Within hybrid DFT (HSE06), Ca on Ta's site in ferroelectric LiTaO3 (R3c) (remark: this charge state isn't settled) is found to have a nearest-neighbour distance d<sub>NN</sub> of Ca (neighbour: O), charge +3 of 2.14 angstrom, a Ca displacement from the ideal lattice site, charge state +3 of 0.21 angstrom, a nearest-neighbour distance d<sub>NN</sub> of Ca (neighbour: O), charge +1 of 2.19 angstrom, a Ca displacement from the ideal lattice site, charge state +1 of 0.09 angstrom, a nearest-neighbour distance d<sub>NN</sub> of Ca (neighbour: O), charge -3 of 2.18 angstrom and a Ca displacement from the ideal lattice site, charge state -3 of 0.03 angstrom.
A substitutional calcium impurity at the tellurium site in paratellurite (TeO<sub>2</sub>) was studied in hybrid DFT (HSE06), where its nearest-neighbour distance d<sub>NN</sub> of Ca (neighbour: O), charge 0 equals 2.26 angstrom, its Ca displacement from the ideal lattice site, charge state 0 equals 0.46 angstrom, its nearest-neighbour distance d<sub>NN</sub> of Ca (neighbour: O), charge -2 equals 2.25 angstrom and its Ca displacement from the ideal lattice site, charge state -2 equals 0.38 angstrom.
A substitutional calcium impurity at the zirconium site in HfZrO<sub>4</sub> (No. 65) was studied in DD-RSH-CAM, where its nearest-neighbour distance d<sub>NN</sub> of Ca (neighbour: O), charge -2 equals 2.25 angstrom and its Ca displacement from the ideal lattice site, charge state -2 equals 0.00 angstrom.